compound & symmetry & case & functional & remark & electron affinity χ [eV] & experimental value \\
\hline
Ge2BiSbTe5(010) surface & Cm & 12.3 Å film & PBEsol & - & 3.94 & - \\
monoclinic silver telluride(001) surface & - & 15.2 Å film & r2SCAN & - & 4.13 & - \\
BN (boron nitride) & P-6m2 & isolated sheet, 1 layer & LDA & - & 1.62 & BN (cubic, F-43m): electron affinity -0.3 eV \\
CdHgSTe(11-20) surface & R3m & 6.6 Å film & HSE06 & - & 4.06 & - \\
zinc-blende SiGe & F-43m & (110) surface, 5.9 Å film, hydrogen-capped & PBE & - & 3.20 & - \\
Bi4Sb2Te9 & C2/m & isolated sheet, 1 layer & HSE06 & - & 4.32 & - \\
SnPtS2Se2 & C2/m & isolated sheet, 1 layer & LDA & - & 4.92 & - \\
GaAlNP & P3m1 & (11-20) surface, 3.5 Å film & HSE06 & - & 2.75 & - \\
Sc4S3Se3 & - & isolated sheet & SCAN & - & 5.02 & - \\
Ga2BAs3(100) surface & Imm2 & 3.8 Å film & revPBE+D3(BJ) & - & 3.53 & - \\
Bi2InSbTe6 & - & S replacing Te (S_Te) (site 2 of 6) in a sheet, 1 in 12 & HSE06@PBE & doubtful & 4.55 & - \\
W4MoS10 & Cm & sheet, 2 layers & PBE+D3(BJ) & doubtful & 3.99 & - \\